First-principles data

At the HSE06 on r2SCAN+rVV10 geometries level, the 180° polarization domain wall on (31-40) in wurtzite-structure MgSe (at +3% biaxial strain transverse to the polar axis, IDB* domain wall, kink-to-kink distance 3½ cells, step carried by the kinks already present) (remark: not checked against measurements; small changes of the gap are unreliable) shows a calculated band gap (of a single domain, on the supercell's k-mesh) of 3.2 eV, a calculated band gap (with the walls, on the supercell's k-mesh) of 3.2 eV, a valence band edge relative to a single domain's of 0.04 eV and a conduction band edge relative to a single domain's of 0.01 eV.

At the HSE06 on r2SCAN+rVV10 geometries level, polar orthorhombic (Pca21) HfO2 with Sr on 3.12% of the cation sites and compensating vacancies on 1.56% of the O sites ((111) film at +1% biaxial strain, one quasi-random Hf31SrO63 cell) (remark: not checked against measurements) shows a calculated band gap (counting any defect levels) of 5.3 eV.